Calculated properties

formula & symmetry & case & theory & remark & ΔE vs. the undeformed cell [meV atom⁻¹] \\
\hline
ordered K0.5Rb1.5NiO2 & Amm2 & -1.2% biaxial strain in the (001) plane & DFT (r2SCAN) & doubtful: it includes the strain energy of another functional's geometry & -2.459 \\